Simulation summary

* a single Pt adatom on W(100): r2SCAN+rVV10 (remark: the slab's magnetism may be an artefact) closest W separation at the diffusion saddle point (lowest-barrier hop) 2.48 Å, adatom z coordinate at the saddle point of the easiest hop, with the clean surface's topmost atom at z = 0 1.97 Å, QTAIM (Bader) charge at the saddle point of the lowest-barrier hop -0.82 e, absolute Hirshfeld spin moment of the adatom at the saddle point of the easiest hop 0.00 Bohr magnetons